{"compound": "RbLuPI", "space_group": "No. 160", "system": "at 4 gigapascals", "method": "r²SCAN", "atomic volume [Å3/atom]": 30}